DFT results

When PbSiO4 (Pmn2_1) is calculated with AM05, the formation enthalpy is -1.5 eV/atom.